r²SCAN+rVV10 run on InMe3 adsorbed on fluorinated rutile TiO2(110), with 5.2 terminal F and 5.2 bridging F per nm², coverage 0.87 per nm², intact (remark: partly dissociated, with a bond stretched by over 18%; the gap nearly closes, so it's sensitive to the cell and method; the surface is metastable, as it has a lower form; at best metastable, as a reacted form is lower in r2SCAN+rVV10) finished: shortest bond length between an In atom of the adsorbate and an F atom of the surface = 2.22 Å, largest change in In–C bond distance upon adsorption = 0.567 Å, largest change in C–H bond distance upon adsorption = -0.011 Å